DFT results

Crystal  Symmetry  Case  Method  Remark  Result
bare (110) face of NiAl  -  C atom (in a molecule with no bond to the surface; bonded to 3 H and C; one of 2 alike) of intact adsorbed Ru(EtCp)2, coverage 1.08 per nm²  r2SCAN on r2SCAN+rVV10 geometries  -  Bader charge of C (ground state) 0.00 e
clean (0001) face of Al2O3 in the alpha phase  -  C atom (in C8H24N4Ta; bonded to 3 H and N; one of 8 alike) of reacted Ta(NMe2)5 (split into C8H24N4Ta (on Al and O) and C2H6N (on Al)), coverage 0.73 per nm²  r2SCAN on r2SCAN+rVV10 geometries  other products may be lower  Bader charge of C (ground state) 0.33 e; Bader charge of C (with the core hole, counting its charge) -0.78 e; adsorbate's gain of Bader electrons with the core hole (which overstates the charge transfer) 0.13; range of the initial-state C 1s shifts over the like atoms (highest less lowest) 0.53 eV
hydroxylated monoclinic HfO2(001) surface (7.6 bridging OH/nm²)  -  C atom (in C8H25HfN4; bonded to 3 H and N; C-N 1.47 Å; one of 2 alike) of reacted Hf(NMe2)4 (turned into C8H25HfN4 (with H from the slab, on Hf and O)), coverage 0.95 per nm²  r2SCAN on r2SCAN+rVV10 geometries  other products may be lower  Bader charge of C (ground state) 0.37 e; Bader charge of C (with the core hole, counting its charge) -0.82 e; adsorbate's gain of Bader electrons with the core hole (which overstates the charge transfer) 0.14
α-cristobalite SiO2(101) with 4.9 single silanols per nm²  -  C atom (in a molecule with no bond to the surface; bonded to 3 C and Hf; one of 2 alike) of intact adsorbed Hf(MeCp)2Me(OMe), coverage 0.61 per nm²  r2SCAN on r2SCAN+rVV10 geometries  -  Bader charge of C (ground state) -0.10 e; Bader charge of C (with the core hole, counting its charge) -1.24 e; adsorbate's gain of Bader electrons with the core hole (which overstates the charge transfer) 0.04; range of the initial-state C 1s shifts over the like atoms (highest less lowest) 0.06 eV
(110) surface of molybdenum with a 2×1 superstructure of oxygen in threefold hollows at half-monolayer coverage  -  C atom (in C2H5; bonded to 2 H and C, and to 2 Mo of the surface) of reacted AlEt3 (split into C4H10Al (on O) and C2H5 (on Mo)), coverage 0.89 per nm²  r2SCAN on r2SCAN+rVV10 geometries  other products may be lower  Bader charge of C (ground state) -0.40 e; Bader charge of C (with the core hole, counting its charge) -1.20 e; adsorbate's gain of Bader electrons with the core hole (which overstates the charge transfer) 0.61
Si(100)-(2×1) with the dangling bond of every dimer atom saturated by one F  -  C atom (in CH3AlCl; bonded to 3 H and Al) of reacted AlMe2Cl (split into CH3AlClF (with F from the slab, on F) and CH3 (on Si)), coverage 0.85 per nm²  r2SCAN on r2SCAN+rVV10 geometries  other products may be lower  Bader charge of C (ground state) -0.78 e; Bader charge of C (with the core hole, counting its charge) -1.40 e; adsorbate's gain of Bader electrons with the core hole (which overstates the charge transfer) 0.13
adsorbate-free Ru (0001) facet  -  C atom (in C2H5; bonded to 3 H and C) of reacted EtI (split into C2H5 (on Ru) and I (on Ru)), coverage 0.99 per nm²  r2SCAN on r2SCAN+rVV10 geometries  other products may be lower  Bader charge of C (ground state) -0.04 e; Bader charge of C (with the core hole, counting its charge) -1.10 e; adsorbate's gain of Bader electrons with the core hole (which overstates the charge transfer) 0.58
Cu  Fm-3m, #225  interstitial C at the (111) extrinsic stacking fault  DFT-r2SCAN  -  Bader charge of C (on the lowest site in the fault) -1.01 e; distance from C to its nearest atom (on the lowest site in the fault) 1.906 Å; Bader charge of C (far from the fault) -1.01 e; distance from C to its nearest atom (far from the fault) 1.906 Å; relaxation volume (far from the fault) 9.6 Å³
bare RuAl(110)  -  C atom (in CH3; bonded to 3 H, and to 2 Ru and Al of the surface) of reacted ZnMe2 (split into CH3Zn (on Ru) and CH3 (on Al and Ru)), coverage 1.00 per nm²  r2SCAN on r2SCAN+rVV10 geometries  other products may be lower  Bader charge of C (ground state) -0.59 e; Bader charge of C (with the core hole, counting its charge) -1.27 e; adsorbate's gain of Bader electrons with the core hole (which overstates the charge transfer) 0.66
adsorbate-free Ir (111) facet  -  C atom (bonded to 3 H, and to Ir of the surface) of intact adsorbed CH3, coverage 0.98 per nm²  r2SCAN on r2SCAN+rVV10 geometries  -  Bader charge of C (ground state) -0.19 e; Bader charge of C (with the core hole, counting its charge) -1.10 e; adsorbate's gain of Bader electrons with the core hole (which overstates the charge transfer) 0.67
4H-SiC(0001) with a monolayer of OH (one on each top Si site)  -  C atom (in C5H9N2, which has no bond to the surface; bonded to 3 H and N; one of 2 alike) of reacted 1,3-dimethylimidazol-2-ylidene (turned into C5H9N2 (with H from the slab, with no bond to the surface)), coverage 1.02 per nm²  r2SCAN on r2SCAN+rVV10 geometries  an idealized termination; other products may be lower  Bader charge of C (ground state) 0.33 e; Bader charge of C (with the core hole, counting its charge) -0.75 e; adsorbate's gain of Bader electrons with the core hole (which overstates the charge transfer) 0.08; range of the initial-state C 1s shifts over the like atoms (highest less lowest) 0.18 eV
pristine p(2×2)-reconstructed Ge(100) with buckled dimers  -  C atom (in C2H5; bonded to 3 H and C) of reacted ZnEt2 (split into C2H5Zn (on Ge) and C2H5 (on Ge)), coverage 0.78 per nm²  r2SCAN on r2SCAN+rVV10 geometries  other products may be lower  Bader charge of C (ground state) -0.02 e; Bader charge of C (with the core hole, counting its charge) -1.10 e; adsorbate's gain of Bader electrons with the core hole (which overstates the charge transfer) 0.20
β-Si3N4 (0001) facet functionalized with NH2 at 6.0/nm² and NH at 6.0/nm²  -  C atom (in C10H14IrO4; bonded to H and 2 C; one of 2 alike) of the adsorbed product of the step N-H* + Ir(acac)3 → N-Ir(acac)2* + Hacac, coverage 0.67 per nm²  r2SCAN on r2SCAN+rVV10 geometries  the product may have lower forms; less sure, as electrons probably drifted into a level that the hole pulls down  Bader charge of C (with the core hole, counting its charge) -1.25 e; adsorbate's gain of Bader electrons with the core hole (which overstates the charge transfer) 0.20
adsorbate-free Co (0001) facet  -  C atom (in C4H10Al; bonded to 2 H, C and Al; C-C 1.53 Å, C-Al 1.98 Å) of reacted AlEt3 (split into C4H10Al (on Co) and C2H5 (on Co)), coverage 1.19 per nm²  r2SCAN on r2SCAN+rVV10 geometries  other products may be lower; the hole is probably overscreened in this small cell  Bader charge of C (with the core hole, counting its charge) -1.29 e; adsorbate's gain of Bader electrons with the core hole (which overstates the charge transfer) 0.68
InGaZnO4 (amorphous, bare surface)  -  C atom (in C4H10Ga; bonded to 2 H, C and Ga; C-C 1.53 Å, C-Ga 1.96 Å) of reacted GaEt3 (split into C4H10Ga (on O) and C2H5 (on Ga)), coverage 0.86 per nm²  r2SCAN on r2SCAN+rVV10 geometries  one small patch, and a learned potential made the glass; other products may be lower  Bader charge of C (ground state) -0.36 e; Bader charge of C (with the core hole, counting its charge) -1.20 e; adsorbate's gain of Bader electrons with the core hole (which overstates the charge transfer) 0.19
gaseous (hexafluoroacetylacetonato)(vinyltrimethylsilane)copper (Cu(hfac)(vtms))  -  C atom (bonded to H, C, Si and Cu), isolated molecule  r2SCAN on r2SCAN+rVV10 geometries  -  Bader charge of C (ground state) -0.81 e; Bader charge of C (with the core hole, counting its charge) -1.41 e